Calculated properties

Within PBE0-D3(BJ)//ωB97X-D3(BJ), the gas-phase dissociative ionization e⁻ + GeCl2(PMe3) → GeCl(PMe3)⁺ + Cl + 2 e⁻ (remark: not checked against measurements) is found to have a thermochemical threshold energy at 0 K of 10.02 eV.